- LiHfRhSn in #216: PBEsol stiffness matrix element C44 100.0 GPa, isotropic Poisson ratio (VRH) 0.275, polycrystalline P-wave velocity 4.816 km s⁻¹, polycrystalline shear wave velocity 2.681 km s⁻¹, θD from the mean sound velocity 351.2 K
- Mg₄IrCuIn₂ in #187: MACE-MPA-0 (machine-learned potential) stiffness matrix element C44 28.01 GPa, isotropic Poisson ratio (VRH) 0.321, polycrystalline P-wave velocity 4.098 km s⁻¹, polycrystalline shear wave velocity 2.107 km s⁻¹, θD from the mean sound velocity 259.4 K
- Ir₂InAl in #123: MACE-MPA-0 (machine-learned potential) stiffness matrix element C44 83.47 GPa, isotropic Poisson ratio (VRH) 0.333, polycrystalline P-wave velocity 4.830 km s⁻¹, polycrystalline shear wave velocity 2.416 km s⁻¹, θD from the mean sound velocity 324.5 K
- Pb₄CdS₅ in #166: PET-MAD-S 1.6 (machine-learned potential) stiffness matrix element C44 32.84 GPa, isotropic Poisson ratio (VRH) 0.331, polycrystalline P-wave velocity 3.535 km s⁻¹, polycrystalline shear wave velocity 1.778 km s⁻¹, θD from the mean sound velocity 202.1 K
- zinc titanium nitride in #122: PET-OMAD-S (machine-learned potential) stiffness matrix element C44 73.79 GPa, isotropic Poisson ratio (VRH) 0.351, polycrystalline P-wave velocity 6.907 km s⁻¹, polycrystalline shear wave velocity 3.312 km s⁻¹, θD from the mean sound velocity 486.9 K
- ZnAl₂B₆ in #191: PET-OMat-S (machine-learned potential) stiffness matrix element C44 8.75 GPa, isotropic Poisson ratio (VRH) 0.307
- MnPb4 in Im-3m: PBEsol stiffness matrix element C44 12.53 GPa, maximum atom-resolved spin moment 3.630 μ_B, isotropic Poisson ratio (VRH) 0.337, polycrystalline P-wave velocity 2.597 km s⁻¹, polycrystalline shear wave velocity 1.289 km s⁻¹, θD from the mean sound velocity 141.1 K
- In₄PAs₃ in #121: PBEsol stiffness matrix element C44 37.20 GPa, isotropic Poisson ratio (VRH) 0.294, empirical Vickers hardness estimate 4.200 GPa, polycrystalline P-wave velocity 4.202 km s⁻¹, polycrystalline shear wave velocity 2.271 km s⁻¹, θD from the mean sound velocity 249.9 K